Computed values

Within LDA (VWN), TaWCrN3 in P3m1 is found to have a DOS near EF (about ±0.2 eV) of 0.616 states/eV per atom.
Hf2SSeTe2 in P3m1 was studied in GGA-PBE, where its DOS near EF (about ±0.4 eV) equals 0.221 states/eV per atom.
tetragonal Mg2Co3O5 in No. 119 was studied in SevenNet-0 (machine-learned potential) (remark: without LO-TO splitting), where its ω_max(Γ) equals 523 cm^-1.
monoclinic ordered Ga0.5Al0.5Sb in No. 8 (biaxially strained by -1% in the (001) plane) was studied in GGA-PBE, where its volume equals 24 Å³/atom.